Relaxed structures from a DFT study of a free-standing (111) film of 5 cation layers cut from cubic (fluorite, Fm-3m) CeO2; with 5 HF taken up on each face per 51 Å² cell

They can include metastable forms, forms that only their symmetry keeps from distorting, and reference structures, such as a clean host or a free molecule. Many lattices were held, and may come from another functional. Learned potentials proposed many of the starting structures, and made any amorphous part.

A film (20 Ce, 10 F, 10 H and 40 O atoms), relaxed in r2SCAN+rVV10:
80
Lattice="7.6747 0 0 3.8374 6.6465 0 0 0 33.4" pbc="T T F"
O 9.594 5.492 6.992
H 8.792 5.008 7.398
H 10.419 5.045 7.425
H 9.599 6.432 7.383
H 8.548 2.522 7.945
H 7.789 1.189 7.977
O 1.002 1.571 8.11
F 5.981 0.997 8.185
F 7.833 4.247 8.189
F 3.779 4.526 8.248
F 5.745 3.31 9.658
O 3.78 0.012 9.801
F 1.975 3.302 9.754
O 3.857 6.628 10.04
Ce 1.907 1.042 10.441
Ce 5.735 1.05 10.424
Ce 7.665 4.491 10.427
Ce 3.856 4.483 10.459
O 3.862 2.263 11.222
O 7.658 2.32 11.204
O 5.792 5.442 11.245
O 9.546 5.474 11.211
O 1.909 1.086 12.734
O 5.761 1.079 12.758
O 3.828 4.458 12.808
O 7.679 4.454 12.833
Ce 7.671 2.224 13.543
Ce 3.837 2.218 13.554
Ce 5.757 5.533 13.59
Ce 9.587 5.536 13.578
O 1.921 3.3 14.338
O 5.75 3.305 14.337
O 3.831 0.024 14.361
O 7.677 0.018 14.363
O 3.835 2.226 15.922
O 7.673 2.227 15.92
O 5.754 5.529 15.914
O 9.591 5.529 15.913
Ce 3.839 0.002 16.702
Ce 7.669 0.006 16.696
Ce 5.758 3.318 16.703
Ce 9.588 3.322 16.699
O 1.922 1.098 17.478
O 5.748 1.105 17.476
O 3.841 4.436 17.49
O 7.666 4.442 17.489
O 7.655 0.022 19.042
O 9.575 3.322 19.036
O 3.852 0.002 19.065
O 5.771 3.303 19.059
Ce 1.92 1.103 19.813
Ce 5.752 1.107 19.85
Ce 3.84 4.433 19.819
Ce 7.667 4.437 19.855
O 3.817 2.236 20.595
O 5.732 5.543 20.565
O 9.612 5.518 20.639
O 7.695 2.213 20.668
O 1.982 1.026 22.155
O 5.701 1.108 22.179
O 3.915 4.439 22.189
O 7.59 4.497 22.196
Ce 3.781 2.224 22.941
Ce 7.735 2.191 22.961
Ce 9.652 5.526 22.976
Ce 5.706 5.575 22.973
O 1.923 3.295 23.36
O 7.691 0.054 23.6
F 5.744 3.261 23.646
F 3.852 0.002 23.741
F 3.782 2.312 25.152
F 5.835 5.307 25.212
F 9.574 5.287 25.214
O 7.73 3.241 25.291
H 8.505 3.817 25.423
H 6.971 3.828 25.455
H 3.851 3.469 25.976
H 3.06 4.872 26.017
H 4.697 4.859 26.002
O 3.876 4.406 26.408

A film (20 Ce, 10 F, 10 H and 40 O atoms), relaxed in r2SCAN+rVV10:
80
Lattice="7.6747 0 0 3.8374 6.6465 0 0 0 33.3" pbc="T T F"
O 9.592 5.494 6.988
H 8.789 5.01 7.395
H 10.417 5.047 7.421
H 9.597 6.433 7.379
H 8.545 2.523 7.943
H 7.786 1.191 7.977
O 0.999 1.572 8.108
F 5.98 0.999 8.183
F 7.829 4.252 8.186
F 3.78 4.533 8.246
F 1.974 3.307 9.749
F 5.743 3.313 9.66
O 3.78 0.018 9.803
O 3.853 6.633 10.042
Ce 1.905 1.049 10.44
Ce 5.733 1.053 10.423
Ce 7.664 4.495 10.426
Ce 3.854 4.487 10.457
O 3.857 2.269 11.221
O 7.659 2.326 11.204
O 5.79 5.446 11.243
O 9.544 5.476 11.211
O 1.907 1.09 12.735
O 5.759 1.085 12.756
O 3.827 4.463 12.807
O 7.676 4.459 12.833
Ce 7.669 2.229 13.542
Ce 3.835 2.223 13.554
Ce 5.755 5.538 13.588
Ce 9.585 5.541 13.576
O 1.919 3.306 14.337
O 5.747 3.31 14.337
O 3.83 0.03 14.36
O 7.674 0.024 14.362
O 3.832 2.231 15.921
O 7.671 2.232 15.921
O 5.753 5.536 15.913
O 9.588 5.534 15.912
Ce 3.837 0.007 16.699
Ce 7.667 0.011 16.695
Ce 5.755 3.324 16.704
Ce 9.586 3.328 16.7
O 1.92 1.103 17.479
O 5.746 1.11 17.475
O 3.84 4.441 17.488
O 7.664 4.449 17.49
O 7.65 0.021 19.041
O 9.576 3.335 19.036
O 3.854 0.006 19.066
O 5.767 3.308 19.058
Ce 1.921 1.103 19.812
Ce 5.748 1.11 19.847
Ce 3.836 4.443 19.82
Ce 7.667 4.446 19.856
O 3.813 2.247 20.592
O 7.696 2.216 20.645
O 5.731 5.542 20.561
O 9.61 5.525 20.661
O 1.978 1.021 22.14
O 5.704 1.156 22.177
O 3.929 4.436 22.209
O 7.574 4.482 22.21
Ce 3.797 2.25 22.931
Ce 7.724 2.19 22.916
Ce 9.651 5.519 23.025
Ce 5.702 5.574 22.99
O 1.919 3.266 23.351
O 7.674 0.083 23.609
F 3.841 0.037 23.703
F 5.777 3.279 23.761
F 9.343 5.188 25.128
F 3.771 2.238 25.181
F 5.818 5.539 25.221
H 8.486 3.804 25.423
O 7.908 2.993 25.455
H 7.051 3.302 25.783
H 1.932 0.137 25.891
H 2.828 1.588 25.859
H 1.21 1.631 26.126
O 2.007 1.082 26.312

A film (20 Ce, 10 F, 10 H and 40 O atoms), relaxed in r2SCAN+rVV10:
80
Lattice="7.6747 0 0 3.8374 6.6465 0 0 0 33.3" pbc="T T F"
O 9.633 5.558 7.005
H 8.822 5.085 7.397
H 10.433 5.069 7.438
H 9.651 6.495 7.412
H 7.844 1.306 7.961
H 8.616 2.631 7.994
O 1.057 1.672 8.125
F 5.992 1.058 8.203
F 7.881 4.292 8.202
F 3.726 4.435 8.264
F 5.762 3.339 9.675
O 3.798 0.045 9.818
F 3.884 6.609 9.77
O 1.944 3.317 10.055
Ce 5.698 1.086 10.443
Ce 7.714 4.479 10.441
Ce 1.969 1.151 10.457
Ce 3.802 4.39 10.475
O 7.576 2.178 11.221
O 5.727 5.495 11.238
O 9.626 5.613 11.228
O 3.939 2.234 11.262
O 1.933 1.128 12.751
O 5.739 1.094 12.85
O 3.81 4.427 12.825
O 7.702 4.442 12.775
Ce 3.843 2.218 13.607
Ce 7.666 2.215 13.559
Ce 5.754 5.539 13.571
Ce 9.593 5.547 13.595
O 0.021 0.01 14.356
O 5.768 3.339 14.355
O 9.579 3.315 14.38
O 7.652 6.641 14.378
O 3.844 2.22 15.931
O 7.666 2.213 15.934
O 5.748 5.539 15.939
O 9.599 5.548 15.933
Ce 7.673 0.007 16.718
Ce 5.763 3.325 16.717
Ce 9.585 3.326 16.711
Ce 7.675 6.646 16.724
O 1.927 1.114 17.501
O 5.745 1.118 17.507
O 3.84 4.423 17.5
O 7.671 4.434 17.495
O 7.654 0.005 19.049
O 5.775 3.322 19.082
O 9.577 3.343 19.059
O 7.693 6.632 19.079
Ce 1.926 1.118 19.835
Ce 3.837 4.424 19.826
Ce 5.753 1.119 19.876
Ce 7.671 4.428 19.87
O 3.822 2.22 20.595
O 5.729 5.569 20.594
O 7.703 2.188 20.654
O 9.613 5.541 20.684
O 2.001 1.069 22.198
O 3.945 4.374 22.174
O 7.539 4.423 22.182
O 5.712 1.209 22.26
Ce 5.707 5.574 22.903
Ce 3.789 2.247 23.029
Ce 7.72 2.189 23.012
Ce 9.686 5.508 22.991
O 9.578 3.36 23.428
O 3.873 6.614 23.504
F 7.718 6.545 23.657
F 5.728 3.43 23.923
F 3.486 1.907 25.13
F 7.756 2.217 25.241
F 9.644 5.495 25.242
H 2.609 0.505 25.469
O 5.909 6.317 25.475
H 5.032 6.579 25.79
H 7.703 3.478 25.887
H 8.632 4.909 25.87
H 6.986 4.978 26.102
O 7.778 4.428 26.295

A film (20 Ce, 10 F, 10 H and 40 O atoms), relaxed in r2SCAN+rVV10:
80
Lattice="7.6747 0 0 3.8374 6.6465 0 0 0 31.5" pbc="T T F"
H 4.646 2.935 6.986
H 3.117 2.719 7.091
H 8.443 2.695 7.077
H 6.896 2.755 7.054
O 3.818 3.393 7.227
F 2.009 1.475 7.255
F 5.743 1.608 7.33
O 7.691 3.295 7.253
H 3.675 0.001 7.575
F 5.734 5.101 7.975
O 7.759 6.586 8.51
F 11.445 6.619 8.62
F 9.606 3.453 8.918
Ce 1.919 1.086 9.445
Ce 5.741 1.093 9.507
Ce 3.971 4.44 9.455
Ce 7.555 4.434 9.461
O 5.749 3.271 9.607
O 3.709 2.048 10.236
O 7.805 2.067 10.235
O 9.578 5.608 10.244
O 5.768 5.73 10.389
O 3.84 4.401 11.741
O 5.753 1.129 11.841
O 7.671 4.399 11.758
O 1.917 1.147 11.959
Ce 3.827 2.211 12.612
Ce 7.683 2.211 12.606
Ce 9.591 5.536 12.584
Ce 5.755 5.551 12.649
O 5.755 3.345 13.407
O 9.593 3.377 13.402
O 3.816 6.61 13.386
O 7.692 6.61 13.392
O 3.835 2.208 14.945
O 7.674 2.2 14.952
O 5.747 5.553 14.985
O 9.599 5.555 14.983
Ce 5.759 3.325 15.75
Ce 9.588 3.335 15.744
Ce 7.665 0 15.753
Ce 7.682 6.642 15.751
O 1.928 1.124 16.526
O 3.832 4.413 16.542
O 7.678 4.427 16.512
O 5.743 1.122 16.552
O 0.013 0.004 18.089
O 9.554 3.332 18.112
O 5.795 3.358 18.103
O 7.654 6.609 18.108
Ce 1.926 1.118 18.848
Ce 5.745 1.118 18.896
Ce 3.836 4.421 18.89
Ce 7.67 4.43 18.913
O 3.868 2.233 19.54
O 7.646 2.197 19.736
O 9.609 5.554 19.663
O 5.726 5.533 19.759
O 2.074 1.22 21.11
O 5.561 1.154 21.266
O 3.755 4.239 21.262
O 7.739 4.452 21.255
O 11.467 6.619 21.896
Ce 7.734 2.117 22.038
Ce 9.585 5.522 21.992
Ce 5.693 5.663 22.043
Ce 3.814 2.208 22.056
F 5.859 3.404 22.584
F 7.682 6.578 22.878
O 9.496 3.372 22.99
F 1.551 0.876 23.522
H 1.998 3.189 23.925
O 6.681 1.667 24.246
F 4.107 2.482 24.244
F 10.03 5.783 24.169
O 4.864 5.011 24.274
H 6.609 0.708 24.445
H 5.786 2.019 24.423
H 4.632 4.066 24.409
H 4.054 5.498 24.514

A film (20 Ce, 10 F, 10 H and 40 O atoms), relaxed in r2SCAN+rVV10:
80
Lattice="7.6747 0 0 3.8374 6.6465 0 0 0 33.9" pbc="T T F"
O 5.88 5.56 7.006
H 5.025 5.205 7.297
H 5.892 6.466 7.363
H 6.829 4.665 7.77
H 6.886 3.137 8.204
O 7.356 3.982 8.338
F 1.888 1.141 8.532
F 5.975 1.472 8.626
F 4.008 4.332 8.582
H 9.552 3.298 8.867
O 9.559 3.371 9.835
F 7.716 6.561 9.841
F 11.481 6.603 9.99
O 5.757 3.327 10.477
Ce 1.917 1.101 10.65
Ce 5.746 1.148 10.681
Ce 3.86 4.383 10.687
Ce 7.624 4.384 10.735
O 3.725 2.122 11.447
O 7.785 2.156 11.476
O 9.559 5.514 11.479
O 5.784 5.659 11.468
O 5.752 1.121 13.019
O 3.854 4.402 13.023
O 7.644 4.399 13.037
O 1.915 1.098 13.126
Ce 3.826 2.196 13.834
Ce 7.677 2.193 13.836
Ce 5.749 5.536 13.831
Ce 9.589 5.525 13.81
O 5.75 3.308 14.629
O 9.588 3.336 14.608
O 7.693 6.619 14.605
O 11.484 6.619 14.604
O 3.824 2.196 16.169
O 7.678 2.192 16.178
O 5.748 5.536 16.175
O 9.592 5.526 16.188
Ce 5.754 3.31 16.961
Ce 9.586 3.314 16.96
Ce 3.829 6.63 16.964
Ce 7.673 6.627 16.961
O 1.923 1.098 17.749
O 5.742 1.1 17.746
O 3.835 4.406 17.747
O 7.668 4.416 17.738
O 5.77 3.315 19.319
O 9.571 3.315 19.318
O 3.832 6.637 19.292
O 7.671 6.614 19.318
Ce 1.921 1.098 20.08
Ce 5.746 1.092 20.092
Ce 3.828 4.409 20.092
Ce 7.674 4.419 20.119
O 3.84 2.201 20.832
O 7.666 2.176 20.905
O 5.724 5.534 20.883
O 9.614 5.538 20.883
O 1.993 1.116 22.433
O 7.675 4.454 22.444
O 5.677 1.102 22.474
O 3.824 4.347 22.452
Ce 7.678 2.131 23.237
Ce 5.698 5.558 23.192
Ce 3.832 2.193 23.255
Ce 9.626 5.558 23.259
O 3.872 6.626 23.713
F 5.789 3.339 23.863
F 9.566 3.308 23.923
O 7.598 6.612 24.103
H 7.678 6.592 25.069
F 7.608 2.206 25.343
F 3.929 2.304 25.324
F 9.593 5.566 25.383
O 5.578 5.297 25.598
H 5.633 4.405 25.962
H 4.899 5.843 26.172
H 7.728 0.871 26.52
H 10.735 6.233 26.544
O 3.884 6.618 26.894

A film (20 Ce, 10 F, 10 H and 40 O atoms), relaxed in r2SCAN+rVV10:
80
Lattice="7.6747 0 0 3.8374 6.6465 0 0 0 32.7" pbc="T T F"
O 7.54 2.251 6.989
H 8.397 1.897 7.278
H 7.528 3.156 7.347
H 6.592 1.355 7.754
H 10.374 6.474 8.188
O 6.066 0.672 8.322
F 7.704 4.474 8.518
F 1.744 1.029 8.565
F 3.612 4.804 8.611
H 7.712 6.637 8.85
O 3.865 0.061 9.819
F 5.71 3.253 9.827
F 1.945 3.295 9.981
O 7.669 0.018 10.456
Ce 7.672 4.438 10.636
Ce 1.891 1.074 10.671
Ce 5.802 1.075 10.719
Ce 3.843 4.486 10.665
O 5.862 5.461 11.432
O 3.869 2.204 11.464
O 7.64 2.348 11.453
O 9.48 5.496 11.459
O 1.899 1.095 13.007
O 5.781 1.09 13.025
O 3.835 4.458 13.003
O 7.677 4.435 13.107
Ce 3.839 2.216 13.798
Ce 7.677 2.226 13.815
Ce 5.763 5.533 13.817
Ce 9.587 5.532 13.818
O 3.834 0.021 14.594
O 1.939 3.311 14.592
O 5.737 3.316 14.586
O 3.844 6.644 14.611
O 3.845 2.218 16.166
O 7.669 2.219 16.16
O 5.759 5.531 16.164
O 9.594 5.539 16.158
Ce 5.758 3.324 16.949
Ce 9.593 3.326 16.945
Ce 3.837 6.645 16.946
Ce 7.678 6.644 16.945
O 1.926 1.113 17.712
O 5.75 1.106 17.745
O 3.832 4.424 17.741
O 7.684 4.433 17.718
O 0.019 0.003 19.288
O 9.56 3.323 19.304
O 5.795 3.352 19.294
O 7.653 6.612 19.304
Ce 1.929 1.114 20.046
Ce 5.748 1.114 20.088
Ce 3.839 4.419 20.085
Ce 7.673 4.427 20.105
O 3.873 2.231 20.737
O 7.648 2.196 20.93
O 9.611 5.548 20.854
O 5.731 5.528 20.954
O 2.077 1.218 22.304
O 7.742 4.447 22.448
O 5.564 1.15 22.462
O 3.758 4.236 22.458
O 11.471 6.615 23.085
Ce 7.736 2.114 23.231
Ce 9.588 5.518 23.184
Ce 5.695 5.657 23.237
Ce 3.817 2.204 23.253
F 5.862 3.399 23.779
F 7.684 6.573 24.067
O 9.5 3.367 24.183
F 1.555 0.87 24.712
H 1.999 3.185 25.119
F 4.113 2.476 25.443
F 10.035 5.784 25.356
O 6.693 1.672 25.452
O 4.869 5.005 25.473
H 6.622 0.712 25.647
H 5.796 2.021 25.624
H 4.637 4.061 25.608
H 4.059 5.493 25.711
